compound  space group  system  theory  remark  result
Sc2 Zn2 Zr3  R3m, #160  -  r2SCAN  -  lattice parameter along the a axis 4.823 Å; c 21.58 Å
La3GaAl4O12  Cm  -  MACE-MPA-0+D3(BJ) (machine-learned potential)  -  mean atomic volume 13.2 A^3/atom
Rh3 V1  Pm-3m, #221  substitutional Na impurity at the vanadium site, 1 out of 8  SevenNet-0 (machine-learned potential)  -  ΔE_sub 1.71 eV
Ge2 Mn3 Si1 Zr3  -  slab model of the (10-10) surface, thickness t ≈ 11 Å (ordered-cell indices), Pb substitution at the outermost Ge sites  vdW-DF2  -  calculated electronic band gap 0.00 eV
LaNiGa  P63/mmc  -  PBEsol  -  ΔE_f -0.51 eV per atom
Al6 Co1 Cu2 Ru1(11-20)  P3m1, #156  film thickness 4.1 Å  PBEsol  -  density of states within about 0.2 eV of the Fermi energy 0.687 states/eV per atom
Ga6 S2 Se1 Y6  C2/m, #12  -  r2SCAN  -  mean interatomic distance between selenium and its 6 nearest neighbouring atoms 2.911 Å; mean interatomic distance between sulfur and its 6 nearest neighbouring atoms 2.860 Å
Cu1 Hf4 Pd1(110)  P4/mmm, #123  film thickness 6.7 Å  PBEsol  -  electron work function 3.92 eV
Lu1 Pb2(101)  I4/mmm, #139  film thickness 7.3 Å  MS-B86bl  -  calculated electronic band gap 0.00 eV
wolframite-type NiMoO4  -  substitutional Rh impurity at the Ni site, 1 out of 4  r2SCAN  not the ground state  ΔE_sub 1.49 eV
ordered Ga0.75Al0.25Sb  Amm2, #38  substitutional Te impurity at the Sb site (next to 4 Ga), 1 out of 16  r2SCAN  doubtful  ΔE_sub 0.49 eV
At2 Pb1  R-3m, #166  2D slab, layer count 2  HISS+SOC  -  E_vac − E_CBM 4.45 eV
Fe4 Ni10 Pd1 Pt1  P2/m, #10  -  PBEsol  -  mean atomic volume 11.3 A^3/atom
Fe2NiZnN  P4/mmm  -  vdW-DF-cx  doubtful: it includes the strain energy of another functional's geometry  ΔE_f -0.20 eV per atom
Ca4MgGa3  P4/mmm  neutral Ga vacancy (site 2 of 3), 32-atom cell  r2SCAN+SOC  -  density of states within about 0.4 eV of the Fermi energy 0.474 states/eV per atom
Cs4 O4 Rh1(010)  C2/m, #12  film thickness 13.2 Å  HSE06  -  largest on-site spin moment 1.513 μB
Bi2 O6 S1(001)  C2/c, #15  film thickness 7.8 Å  HISS  -  ionization potential 7.53 eV
Al4 Cu1 Nb1 Ru4(010)  Amm2, #38  film thickness 4.2 Å  HSE06  -  calculated electronic band gap 0.00 eV
La2 O7 Sn2  Fd-3m, #227  substitutional Si impurity at the O site (next to 2 Sn), 1 out of 28  r2SCAN  -  calculated highest occupied to lowest unoccupied eigenvalue gap 0.976 eV
ordered BaS0.25Se0.75  Pmmm, #47  -  HSE06  -  lattice parameter along the a axis 4.649 Å; unit-cell edge length b 6.584 Å; c 9.308 Å
WAs2  C2/m  Sn substituting for W, 25% Sn  HSE03  -  density of states within about 0.4 eV of the Fermi energy 0.294 states/eV per atom
Mo1 Nb1 O4(100)  I-4m2, #119  film thickness 4.0 Å  r2SCAN  -  electron work function 4.10 eV
N3 Sc2 Zr1(10-10)  P-3m1, #164  film thickness 13.8 Å  PET-MAD-S 1.6 (machine-learned potential)  -  E_surf 2.97 J/m2
Ag2 Ca1 Zn2  I4/mmm, #139  -  LDA  doubtful: it includes the strain energy of another functional's geometry  ΔE_f -0.21 eV per atom